* keutschite (AgCu$_2$AsS$_4$): HSE06+D3 ΔH$_f$ -0.23 eV atom⁻¹
* LiAl$_3$ in I4/mmm, (213) facet: DFT (r2SCAN) specific surface energy 0.82 J m-2
* Li7NiSn3 in R3m, (0001) surface: RPBE ΔE_H (RPBE) -0.12 eV
* CuNiPtTe$_3$ in C2/m, (10$\bar{1}$) facet, no spin: r²SCAN+rVV10 specific surface energy 0.42 J m-2